First-principles data

Formula & Symmetry & measured & Theory & Enthalpy of formation [eV per atom] \\
\hline
zinc-blende GaAs & F-43m & formation enthalpy = -17 kcal/mol (298 K) & revPBE & -0.33 \\